First-principles data

When the band of the C-H stretch of CH bonded to two C and Hf (5 modes per cell) at the reacting site after the step O-H* + O-Hf(C5H5)(NMe2)2* → (O)2Hf(C5H5)(NMe2)* + HNMe2 (earlier: HfCp(NMe2)3 binds at O-H and loses NMe2 as HNMe2) on amorphous SiO2 with 4.1 OH/nm² (cell area 1.5 nm²) is calculated with rev-vdW-DF2 (remark: not checked against measurements; one small patch, and a learned potential made the glass; the product may have lower forms), the out-of-plane IR intensity per cell is 3.3 km/mol.
When the band of the Ge-H stretch of GeH bonded to three Si (2 modes per cell) at the reacting site before the step H* + H* → H2(g) (at neighbouring atoms of two dimers in one row (Ge-H and Ge-H)) on (001)-oriented silicon (2×1 surface, bare apart from the active site) (cell area 2.4 nm²) is calculated with rev-vdW-DF2 (remark: not checked against measurements), the out-of-plane IR intensity per cell is 40 km/mol.